[rev-vdW-DF2 with HSE06 band edges] Al4Sb3As (P-43m), oxygen dopant on an antimony site (O_{Sb}), ordered alloy, chemical potentials referenced to the elemental phases (remark: not checked against measurements): formation energy with the Fermi level at midgap = -2.38 eV, favored charge state for the Fermi level at the gap center = -1 e
[r2SCAN with HSE06 band edges] InAl3P4 (P-43m), nickel dopant on an aluminum site (Ni_{Al}), ordered alloy, chemical potentials referenced to the elemental phases (remark: not checked against measurements): formation energy with the Fermi level at midgap = 2.25 eV, favored charge state for the Fermi level at the gap center = -1 e
[rev-vdW-DF2 with HSE06 band edges] BiSbTe3 (P2/m), tin dopant on a bismuth site (Sn_{Bi}), ordered alloy, chemical potentials referenced to the elemental phases (remark: an unsure finite-size correction; not checked against measurements): formation energy with the Fermi level at midgap = -0.11 eV, favored charge state for the Fermi level at the gap center = -1 e
[rev-vdW-DF2 with HSE06 band edges] zinc-blende AlP, lead dopant on an aluminum site (Pb_{Al}), μi = μi(pure element) for every species (remark: not checked against measurements): formation energy with the Fermi level at midgap = 2.32 eV, favored charge state for the Fermi level at the gap center = 1 e
[r2SCAN with HSE06 band edges] Ga7AlAs8 (F-43m), chromium dopant on a gallium site (Cr_{Ga}), atomically ordered alloy, substitution at the 4a Wyckoff site, 4 neighbouring As atoms, average site–As distance 2.46 Å, atoms exchanged with the pure elements (remark: not checked against measurements): formation energy with the Fermi level at midgap = 1.55 eV, favored charge state for the Fermi level at the gap center = 0.00 e
[rev-vdW-DF2 with HSE06 band edges] Si2CN4 (Aea2), molybdenum dopant on a carbon site (Mo_{C}), μi = μi(pure element) for every species (remark: not converged with the cell's size; not checked against measurements): formation energy with the Fermi level at midgap = 3.25 eV, favored charge state for the Fermi level at the gap center = -1 e
[r2SCAN with HSE06 band edges] CuAu-ordered GaAlAs2 (P-4m2), vanadium (V, which isn't a vacancy) on Ga's site, an ordered alloy, with the pure elements as reservoirs (remark: not checked against measurements): formation energy with the Fermi level at midgap = 0.79 eV, favored charge state for the Fermi level at the gap center = 0.00 e
[r2SCAN+rVV10 with HSE06 band edges] rhombohedral Bi2Te3 (R-3m), silicon at an interstitial site (Si_{i}), μi = μi(pure element) for every species (remark: a lower state may be missing; not checked against measurements): formation energy with the Fermi level at midgap = 1.38 eV, favored charge state for the Fermi level at the gap center = 2 e
[r2SCAN with HSE06 band edges + a polaron self-interaction correction] InAlP2 (P-4m2), Cu on In's site, with the pure elements as reservoirs (remark: not checked against measurements): formation energy with the Fermi level at midgap = 1.63 eV, favored charge state for the Fermi level at the gap center = -1 e
[hybrid DFT (HSE06)] B-Nb2O5 (C2/c), cobalt at an interstitial site (Co_{i}), μi = μi(pure element) for every species (remark: a lower state may be missing; a hybrid suits this metal reservoir poorly; not checked against measurements): formation energy with the Fermi level at midgap = -2.68 eV, favored charge state for the Fermi level at the gap center = 2 e, charge-state +4 formation energy (EF at the VB maximum) = -9.13 eV, charge-state +3 formation energy (EF at the VB maximum) = -8.45 eV, charge-state +2 formation energy (EF at the VB maximum) = -6.76 eV, charge-state +1 formation energy (EF at the VB maximum) = -3.13 eV
[r2SCAN+rVV10 with HSE06 band edges] monoclinic As2Se3, platinum dopant on an arsenic site (Pt_{As}), 4e site, 3 × Se at avg. 2.42 Å, most favorable growth limit for this defect, Δμ(Pt) = -1.24 eV, Δμ(As) = -0.28 eV vs. the elements (remark: not checked against measurements): formation energy with the Fermi level at midgap = 1.98 eV
[r2SCAN+rVV10 with HSE06 band edges] rock-salt PbSe (Fm-3m), interstitial Ta, with the pure elements as reservoirs (remark: a lower state may be missing; an unsure finite-size correction; not checked against measurements): formation energy with the Fermi level at midgap = 1.62 eV, favored charge state for the Fermi level at the gap center = 5 e
[rev-vdW-DF2 with HSE06 band edges] MgZn7Se8 (F-43m), lanthanum dopant on a zinc site (La_{Zn}), ordered alloy, Wyckoff position 4b coordinated by 4 Se atoms at 2.47 Å on average, using elemental reservoirs (remark: not converged with the cell's size; not checked against measurements): formation energy with the Fermi level at midgap = -1.49 eV, favored charge state for the Fermi level at the gap center = 1 e
[hybrid DFT (HSE06)] Zn4SeS3 (P-43m), magnesium dopant on a zinc site (Mg_{Zn}), ordered alloy, chemical potentials referenced to the elemental phases (remark: not checked against measurements): formation energy with the Fermi level at midgap = -1.02 eV, favored charge state for the Fermi level at the gap center = 0.00 e, charge-state 0 formation energy (EF at the VB maximum) = -1.02 eV
[rev-vdW-DF2 with HSE06 band edges] Pb2ZrTiO6 (R3m), Sc on Pb's site, on the 3a site with 9 O neighbours at a mean 2.77 Å, with the pure elements as reservoirs (remark: not checked against measurements): formation energy with the Fermi level at midgap = -4.34 eV, favored charge state for the Fermi level at the gap center = 1 e
[r2SCAN with HSE06 band edges] rhombohedral AlF3, silver at an interstitial site (Ag_{i}), μi = μi(pure element) for every species (remark: a lower state may be missing; not checked against measurements): formation energy with the Fermi level at midgap = 2.42 eV, favored charge state for the Fermi level at the gap center = 1 e